{"compound": "Co2NiCu", "space_group": "I-4m2", "system": "neutral Co vacancy (site 2 of 2), 32-atom cell", "method": "GGA-PBEsol", "DOS within ~0.4 eV of EF [states/eV per atom]": 1.187, "spin polarization ratio near the Fermi energy [%]": -68.42, "net spin magnetic moment per cell [μB]": 29.56, "largest local spin magnetic moment μ_spin [μB]": 1.782}
{"compound": "LaPd6Bi", "space_group": "P4/mmm", "method": "HSE03", "DOS within ~0.4 eV of EF [states/eV per atom]": 0.306}
{"compound": "HfZrAg", "space_group": "I4mm", "system": "(110) surface, 11.3 Å slab", "method": "HISS", "remark": "doubtful: it includes the strain energy of another functional's geometry", "γ_surf [J m-2]": 2.1}
{"compound": "Rb2CdF4", "space_group": "I4/mmm", "system": "(001) surface, 6.9 Å slab", "method": "PBEsol+D3", "γ_surf [J m-2]": 0.3}
{"compound": "IrAlO4", "space_group": "I4_1md", "system": "neutral N interstitial, 48-atom simulation cell", "method": "HSE", "DOS within ~0.4 eV of EF [states/eV per atom]": 0.158}
{"compound": "BaMgSnAs2", "space_group": "Cmc2_1", "system": "(100) surface, 6.8 Å slab", "method": "GGA-PBEsol", "DOS within ~0.2 eV of EF [states/eV per atom]": 0.287}
{"compound": "Rh2Pd", "space_group": "P-3m1", "system": "Zn-on-Pd substitution, on 1 of 9 sublattice sites", "method": "DFT-LDA", "remark": "doubtful: it includes the strain energy of another functional's geometry", "substitutional energy [eV]": -1.1}
{"compound": "BaPdGeSi2", "space_group": "I4mm", "system": "In-on-Ge substitution, on 1 of 5 sublattice sites", "method": "GGA-PBEsol", "DOS within ~0.4 eV of EF [states/eV per atom]": 0.335}
{"compound": "Fe4Rh5Cu", "space_group": "P4/mmm", "system": "(101) surface, 11.7 Å film", "method": "r²SCAN", "γ_surf [J m-2]": 2.5}
{"compound": "Rb2WF4Cl2", "space_group": "C2/m", "method": "r²SCAN", "volume [Å³ per atom]": 21}
{"compound": "Sc4Mn4Pb3Si", "space_group": "I4mm", "method": "GGA-PBEsol", "volume [Å³ per atom]": 19}
{"compound": "PdAg8", "space_group": "I4/mmm", "system": "(100) surface, 8.6 Å slab", "method": "r²SCAN", "DOS within ~0.2 eV of EF [states/eV per atom]": 0.316}
{"compound": "BaCu2P4", "space_group": "Fddd", "system": "(010) surface, 12.6 Å slab", "method": "r²SCAN", "DOS within ~0.2 eV of EF [states/eV per atom]": 0.108}
{"compound": "PdCu", "space_group": "R-3m", "system": "(11-20) surface, 9.4 Å slab", "method": "MACE-MPA-0 (machine-learned potential)", "γ_surf [J m-2]": 1.5}
{"compound": "Na2CdSnCl6", "space_group": "R3", "system": "neutral antisite Sn on the Na sublattice (site 2 of 2), 30-atom simulation cell", "method": "r²SCAN", "remark": "doubtful: the run may have ended in a false, metastable or unconverged electronic or spin state", "calculated widest DOS gap near the Fermi level EF [eV]": 2.658, "calculated highest occupied to lowest unoccupied eigenvalue gap [eV]": 0.000}
{"compound": "B8 AlP", "system": "(11-20) surface, 10.7 Å slab", "method": "WC", "remark": "doubtful: it includes the strain energy of another functional's geometry", "γ_surf [J m-2]": 1.0}
{"compound": "Ti2NbZn", "space_group": "P4/mmm", "system": "neutral Zn-on-Ti antisite, 32-atom cell, from the pure elements", "method": "GGA-PBEsol", "E_f [eV]": 0.2}
{"compound": "V5Se4", "space_group": "I4/m", "method": "r²SCAN", "unit cell dimension a [Å]": 9.265, "c-axis lattice parameter [Å]": 3.340, "density [g/cm^3]": 6.610, "average nearest-neighbor distance [Å]": 2.483, "minimum interatomic distance [Å]": 2.464}
{"compound": "Ti10Ge3Si3", "space_group": "Amm2", "method": "SCAN+rVV10", "DOS within ~0.4 eV of EF [states/eV per atom]": 0.660}
{"compound": "TiCoPdGa", "space_group": "I-4m2", "method": "r²SCAN", "unit cell dimension a [Å]": 3.892, "c-axis lattice parameter [Å]": 7.088}
{"compound": "Ti6N", "space_group": "C2/m", "system": "Hf substituting for Ti, 1 in 24", "method": "GGA-PBEsol", "DOS within ~0.4 eV of EF [states/eV per atom]": 0.967}
{"compound": "AgSeO3", "space_group": "P2_1/m", "system": "freestanding sheet, layer number N = 1", "method": "rVV10", "cleavage energy Ecl [J m-2]": 0.6}
{"compound": "Fe2Ni7", "space_group": "P-31m", "method": "GGA-PBEsol", "DOS within ~0.4 eV of EF [states/eV per atom]": 1.118, "spin polarization ratio near the Fermi energy [%]": -55.11, "largest local spin magnetic moment μ_spin [μB]": 2.628}
{"compound": "ScTiNi4Al2", "space_group": "P4/mmm", "system": "Ta-on-Ti substitution, on 1 of 4 sublattice sites", "method": "r²SCAN+SOC", "DOS within ~0.4 eV of EF [states/eV per atom]": 0.636}
{"compound": "AgCu2Sn4", "system": "(10-11) thin film, thickness ≈ 7 Å, indices referred to the ordered cell, Bi substituted for the outermost Sn", "method": "optPBE-vdW", "calculated electronic band gap [eV]": 0.0}
{"compound": "C15 TaV2", "space_group": "Fd-3m", "system": "Sc-on-vanadium substitution, on 1 of 16 sublattice sites", "method": "r²SCAN", "unit cell dimension a [Å]": 7.152, "average bond length at the dopant site (6 nearest neighbors) [Å]": 2.639, "relative variation of the volume per atom [%]": 2.110}
{"compound": "Ag3VS3Se", "space_group": "R3m", "system": "Mg-on-Ag substitution, on 1 of 12 sublattice sites", "method": "GAM", "calculated highest occupied to lowest unoccupied eigenvalue gap [eV]": 0.172}
{"compound": "Hf3TiNb2CoSb2", "space_group": "Amm2", "method": "r²SCAN", "DOS within ~0.4 eV of EF [states/eV per atom]": 0.604, "modulus of rigidity (Hill average) [GPa]": 74.68, "E_VRH [GPa]": 191.7, "mixing enthalpy with respect to P-62m Hf3Ti3CoSb2 and P-62m Hf3Nb3CoSb2 [meV atom⁻¹]": -2.993, "ν (Hill average)": 0.283, "vL (polycrystal) [km s⁻¹]": 4.883}
{"compound": "CuGaSiO4", "space_group": "I2_12_12_1", "system": "Al-on-Si substitution, on 1 of 4 sublattice sites", "method": "sX-LDA", "calculated highest occupied to lowest unoccupied eigenvalue gap [eV]": 2.169, "net spin magnetic moment per cell [μB]": 1, "largest local spin magnetic moment μ_spin [μB]": 0.453}
{"compound": "ScInAl2N4", "space_group": "Pmm2", "system": "Pb-on-Al substitution (site 1 of 2), on 1 of 8 sublattice sites", "method": "GGA-PBEsol", "calculated highest occupied to lowest unoccupied eigenvalue gap [eV]": 0.000}
{"compound": "SnI2", "space_group": "C2/m", "method": "DFT-LDA", "calculated electronic band gap [eV]": 1.5, "experiment": "band gap 2.4 eV"}
{"compound": "CaMgCu2P2", "space_group": "P-3m1", "system": "(11-20) surface, 7.9 Å slab", "method": "DFT-LDA", "E_vac − E_VBM [eV]": 3.8}